Within r²SCAN, Mg2PdAgAu4 in P4/mmm is found to have an interband ε2 (3 eV) of 7.9 and an interband ε2 (5 eV) of 4.7.
Within r²SCAN, Ti3Au2Ga in P4/mmm is found to have a shear modulus of 64.8 GPa, a Young's modulus of 169 GPa, a Poisson ratio of 0.30, a density of 10.2 g/cm³, a hydrostatic bulk modulus of 140 GPa and a universal anisotropy index of 0.70.
Rb2As2P in Fmmm was studied in r²SCAN+rVV10, where its mean Bader basin volume (Rb) equals 29.9 Å³, its mean Bader basin volume (As) equals 35.5 Å³ and its mean Bader basin volume (P) equals 35.5 Å³.
Within r²SCAN, Ba2InZrO6 in P4/mmm is found to have a mean Bader basin volume (Ba) of 22.9 Å³, a mean Bader basin volume (In) of 10.7 Å³, a mean Bader basin volume (Zr) of 9.9 Å³ and a mean Bader basin volume (O) of 14.0 Å³.
Within r²SCAN+U, RbNaNpCl6 in P-31c is found to have a mean Bader charge (Rb) of 0.90 e, a mean Bader charge (Na) of 0.89 e, a mean Bader charge (Np) of 2.37 e and a mean Bader charge (Cl) of -0.69 e.
Within r²SCAN+U+rVV10, TlCuCoCl5 in P1 is found to have a mean Bader charge (Tl) of 0.78 e, a mean Bader charge (Cu) of 1.02 e, a mean Bader charge (Co) of 1.23 e and a mean Bader charge (Cl) of -0.61 e.
Within r²SCAN+U+rVV10, Cs3Fe2Br9 in P6_3/mmc is found to have an energy above hull of 0.0 meV/atom and a density of 4.47 g/cm³.
SrAl2Te4 in I4/m was studied in r²SCAN+rVV10, where its energy above hull equals 80 meV/atom, its cohesive energy equals 3.70 eV/atom, its density equals 4.54 g/cm³ and its formation energy with spin-orbit coupling equals -0.910 eV/atom.
Ca3Mg9Ag2 in Immm was studied in r²SCAN, where its mean Bader charge (Ca) equals 1.29 e, its mean Bader charge (Mg) equals 0.21 e and its mean Bader charge (Ag) equals -2.87 e.
LiNbO3 in Pnma was studied in r²SCAN, where its mean Bader charge (Li) equals 0.91 e, its mean Bader charge (Nb) equals 2.91 e and its mean Bader charge (O) equals -1.28 e.
Within r²SCAN+rVV10, La5Se6 in C2/m is found to have an elastic constant (C46) of 20.4 GPa.
Within r²SCAN+rVV10, Ca2InBiAs in P2_1/m (remark: metallic, and in good metals electrons carry most of the heat) is found to have a bulk over shear modulus of 1.77, a longitudinal sound speed of 3.85 km/s, a transverse sound speed of 2.19 km/s, a mean sound speed of 2.43 km/s, a Debye temperature of 238 K and a minimum lattice thermal conductivity of 0.50 W/(m K).